Computed values

ordered CsI₀.₅Br₀.₅ (space group Fm-3m) (ε_biax = +1.6% in the (001) plane) was studied in PBEsol, where its minimum optical phonon frequency ω_min at the Γ point (imaginary modes negative) equals 49.36 cm^-1 and its average high-frequency dielectric constant equals 3.263.

Within PET-MAD-S 1.6+D3(BJ) (machine-learned potential), Mo₂SSe₂Te (space group P3m1) (ε_biax = +1.5% in the (0001) plane) is found to have a total energy per atom referenced to zero strain of 4.879 meV atom⁻¹ and an average in-plane stress (tensile positive) of 2.559 GPa.

In₂GaAlS₆ (space group P-6m2) (P = 3 GPa) was studied in PBE, where its effective mass of electrons equals 0.13 m0.

ordered SnS₁.₅Se₀.₅ (space group Pmc2₁) was studied in PBE+D3(BJ), where its lattice parameter along the a axis equals 3.710 Å, its lattice parameter b equals 6.416 Å, its c equals 11.82 Å, its ρ_calc equals 4.870 g/cm³, its mean nearest-neighbour distance equals 2.606 Å and its shortest S nearest-neighbour distance equals 2.580 Å.

Cs2TlMnH6 (space group Fm-3m) was studied in MS2, where its density of states within about 0.2 eV of the Fermi energy equals 0.128 states/eV per atom, its electron spin polarization in an energy window around E_F equals 98.67 % and its highest spin moment of any atom equals 3.397 μ_B.

A 2D slab of ZnTe (zinc telluride) was studied in PBEsol, where its ionization potential (IP) equals 5.09 eV.

Within PBE, ordered Sc₀.₅In₀.₅N (space group P4/mmm) (remark: doubtful) is found to have a static k value of 76.3.

Within PBEsol, Ti3Al (space group I4/mmm) is found to have a ρ_calc of 4.379 g/cm³, a mean nearest-neighbour distance of 2.780 Å, a lattice parameter along the a axis of 3.931 Å, a c of 8.371 Å and an avg. NN distance at the Ti site (12 neighbors) of 2.841 Å. When Ti3Al (P63/mmc) is measured, the density is 4.2 g/cm³.

Within PBE, ScLa₂InO₆ (space group R3) is found to have an enthalpy of formation of -3.01 eV per atom.

Within PET-OMat-S (machine-learned potential), ordered Ta₀.₂₅Nb₀.₇₅S₂ (space group P3m1) (remark: doubtful: it includes the strain energy of another functional's geometry) is found to have an enthalpy of formation of -1.00 eV per atom.

Within WC, La₂FeAlO₆ (space group P4/mmm) (remark: doubtful) is found to have a highest spin moment of any atom of 2.067 μ_B.

Within PBEsol, chalcopyrite zinc tin phosphide (space group I-42d) is found to have an effective mass of electrons of 0.07 m0.